First-principles data

formula	theory	remark	result
amorphous 66.3SiO$_{2}$-28.4GeO$_{2}$-5.3Na$_{2}$O (mol%)	r2SCAN+rVV10	a learned potential made the glass; this method failed its lab check; its conductivities tend to be low	Allen-Feldman thermal conductivity (600 K) 0.847 W/(m K)
a-Hf$_{0.67}$Zr$_{0.33}$O$_{1.607}$N$_{0.262}$	r2SCAN+rVV10	a learned potential made the glass; this method failed its lab check; its conductivities tend to be low	Allen-Feldman thermal conductivity (100 K) 0.417 W/(m K); Allen-Feldman thermal conductivity (150 K) 0.585 W/(m K); Allen-Feldman thermal conductivity (200 K) 0.711 W/(m K); Allen-Feldman thermal conductivity (250 K) 0.802 W/(m K); Allen-Feldman thermal conductivity (400 K) 0.948 W/(m K); Allen-Feldman thermal conductivity (500 K) 0.993 W/(m K)
a-Si$_{0.58}$Al$_{0.42}$O$_{0.632}$N$_{0.772}$	r2SCAN+rVV10	a learned potential made the glass; this method failed its lab check; its conductivities tend to be low	Allen-Feldman thermal conductivity (600 K) 1.62 W/(m K)
amorphous Si62Mg38 oxynitride with 55% N	r2SCAN+rVV10	a learned potential made the glass; this method failed its lab check; its conductivities tend to be low	Allen-Feldman thermal conductivity (600 K) 1.51 W/(m K)
a-As$_{27}$Si$_{23}$Se$_{50}$	r2SCAN+rVV10	a learned potential made the glass; this method failed its lab check; its conductivities tend to be low	Allen-Feldman thermal conductivity (100 K) 0.124 W/(m K); Allen-Feldman thermal conductivity (150 K) 0.135 W/(m K); Allen-Feldman thermal conductivity (200 K) 0.142 W/(m K); Allen-Feldman thermal conductivity (250 K) 0.145 W/(m K); Allen-Feldman thermal conductivity (400 K) 0.151 W/(m K); Allen-Feldman thermal conductivity (500 K) 0.152 W/(m K)
amorphous Ge29S71	r2SCAN+rVV10	a learned potential made the glass; this method failed its lab check; its conductivities tend to be low	Allen-Feldman thermal conductivity (100 K) 0.154 W/(m K); Allen-Feldman thermal conductivity (150 K) 0.174 W/(m K); Allen-Feldman thermal conductivity (200 K) 0.186 W/(m K); Allen-Feldman thermal conductivity (250 K) 0.192 W/(m K); Allen-Feldman thermal conductivity (400 K) 0.201 W/(m K); Allen-Feldman thermal conductivity (500 K) 0.204 W/(m K)
amorphous 88.9TiO$_{2}$-11.1Bi$_{2}$O$_{3}$ (mol%)	r2SCAN+rVV10	a learned potential made the glass; this method failed its lab check; its conductivities tend to be low	Allen-Feldman thermal conductivity (100 K) 0.414 W/(m K); Allen-Feldman thermal conductivity (150 K) 0.620 W/(m K); Allen-Feldman thermal conductivity (200 K) 0.772 W/(m K); Allen-Feldman thermal conductivity (250 K) 0.881 W/(m K); Allen-Feldman thermal conductivity (400 K) 1.06 W/(m K); Allen-Feldman thermal conductivity (500 K) 1.11 W/(m K)
amorphous 57.5ZnO-14.4Ga$_{2}$O$_{3}$-10.6In$_{2}$O$_{3}$-17.5WO$_{3}$ (mol%)	r2SCAN+rVV10	a learned potential made the glass; this method failed its lab check; its conductivities tend to be low	Allen-Feldman thermal conductivity (600 K) 0.764 W/(m K)
amorphous Si80Al20 oxynitride with 48% N	r2SCAN+rVV10	a learned potential made the glass; this method failed its lab check; its conductivities tend to be low	Allen-Feldman thermal conductivity (100 K) 0.468 W/(m K); Allen-Feldman thermal conductivity (150 K) 0.728 W/(m K); Allen-Feldman thermal conductivity (200 K) 0.925 W/(m K); Allen-Feldman thermal conductivity (250 K) 1.07 W/(m K); Allen-Feldman thermal conductivity (400 K) 1.33 W/(m K); Allen-Feldman thermal conductivity (500 K) 1.42 W/(m K)
a-Al$_{0.75}$Si$_{0.16}$Y$_{0.09}$O$_{0.807}$N$_{0.516}$	r2SCAN+rVV10	a learned potential made the glass; this method failed its lab check; its conductivities tend to be low	Allen-Feldman thermal conductivity (600 K) 1.57 W/(m K)
amorphous 54.2ZnO·20.5In$_{2}$O$_{3}$·25.3SnO$_{2}$	r2SCAN+rVV10	a learned potential made the glass; this method failed its lab check; its conductivities tend to be low	Allen-Feldman thermal conductivity (600 K) 0.903 W/(m K)
amorphous Si57Mg43 oxide	r2SCAN+rVV10	a learned potential made the glass; this method failed its lab check; its conductivities tend to be low	Allen-Feldman thermal conductivity (100 K) 0.496 W/(m K); Allen-Feldman thermal conductivity (150 K) 0.715 W/(m K); Allen-Feldman thermal conductivity (200 K) 0.865 W/(m K); Allen-Feldman thermal conductivity (250 K) 0.969 W/(m K); Allen-Feldman thermal conductivity (400 K) 1.14 W/(m K); Allen-Feldman thermal conductivity (500 K) 1.20 W/(m K)